First-principles data

According to non-SCC DFTB+LJ (tight binding), a freestanding sheet of orthorhombic BN (boron nitride) (Fmm2) (4-layer slab) has an electron effective mass of 0.52 m_0.
According to PBE+D3(BJ), a freestanding sheet of trigonal MoSeTe (P-3m1) (3-layer slab) has an electron effective mass of 0.57 m_0.
According to PBE+D3(BJ), trigonal ordered In0.75Ga0.25Se0.5S0.5 (P3m1) has an electron effective mass of 0.11 m_0.
At the r2SCAN+D3(BJ) level, rhombohedral RbKSeBr3Cl3 (R3m) (remark: doubtful) shows an electron effective mass of 0.45 m_0.
According to r2SCAN, monoclinic ordered Mg0.75Cd0.125Hg0.125F2 (C2/m) has an electron effective mass of 1.02 m_0.
At the PBE level, InGa2Al2As5 (Cm) shows an electron effective mass of 0.04 m_0.
At the PBE level, rhombohedral ordered Mg0.8Cd0.2Se (R3m) shows an electron effective mass of 0.17 m_0.
At the r2SCAN level, monoclinic Sb4SeS3I4 (Pm) (remark: doubtful) shows an electron effective mass of 0.44 m_0.
At the GFN1-xTB (tight binding) level, trigonal B6N3As2P (P31m) shows an electron effective mass of 0.56 m_0.
According to revPBE, orthorhombic ordered In0.6Al0.4P (Imm2) has an electron effective mass of 0.12 m_0.
According to PBEsol, tetragonal ordered Sn0.5Si0.5O2 (I4_1md) has an electron effective mass of 0.28 m_0.
At the PBE level, tetragonal ordered HfSn0.5Si0.5O4 (I-4m2) shows an electron effective mass of 0.57 m_0.
At the MS2 level, a freestanding sheet of 2H-tungsten ditelluride (4-layer slab) shows an electron effective mass of 0.43 m_0.
According to LDA, rhombohedral TaVMoWO11 (R3m) has an electron effective mass of 0.68 m_0.
At the LDA level, triclinic ordered Sn0.25Si0.25Ge0.5O2 (P-1) shows an electron effective mass of 0.28 m_0.
At the PBE level, orthorhombic ordered WSe0.5Te1.5 (Pmm2) shows an electron effective mass of 0.51 m_0.
At the PBE+D3 level, Sn4Se3S5 (Cm) shows an electron effective mass of 0.44 m_0.
At the PBEsol level, triclinic YScAl2N4 (P1) (remark: doubtful) shows an electron effective mass of 0.37 m_0.
At the r2SCAN level, monoclinic Sc3Al2InN6 (Cm) shows an electron effective mass of 0.46 m_0.
At the r2SCAN level, orthorhombic ordered Sn0.5Si0.25Ge0.25O2 (Pmmm) shows an electron effective mass of 0.25 m_0.
According to PBE, Y4O4TeSe (Cmmm) (remark: doubtful) has an electron effective mass of 2.68 m_0.
At the r2SCAN+rVV10 level, a freestanding sheet of 3R-tungsten disulfide (R3m) (thickness 1 layer) shows an electron effective mass of 0.30 m_0.
At the LDA level, rhombohedral SnZnTe2 (R3m) (remark: doubtful: the gap is so narrow that the bands may be inverted) shows an electron effective mass of 0.30 m_0.
At the PBE+D3(BJ) level, a sheet of WMoS3Se (Cm) (1 layer) (remark: doubtful) shows an electron effective mass of 0.47 m_0.
According to PBEsol, a freestanding sheet of rhombohedral Hf3S5Se (R3) (thickness 1 layer) has an electron effective mass of 0.41 m_0.
At the r2SCAN level, tetragonal ordered Mg0.2Zn0.8O (I-4) shows an electron effective mass of 0.24 m_0.
According to LDA, rhombohedral ZnSnBr6 (R3) has an electron effective mass of 0.48 m_0.
At the PBE+D3(BJ) level, In2GaAl2As5 (R3m) shows an electron effective mass of 0.05 m_0.
At the PBEsol level, orthorhombic NaLi5CdBr8 (Immm) shows an electron effective mass of 0.36 m_0.
At the LDA level, monoclinic ordered MgGe0.5Si0.5N2 (P2_1) shows an electron effective mass of 0.32 m_0.
At the LDA level, a sheet of CdTeMoO6 (P-421m) (2 layers) shows an electron effective mass of 1.09 m_0.
According to LDA, CdAlCrS4 (Imma) has an electron effective mass of 0.38 m_0.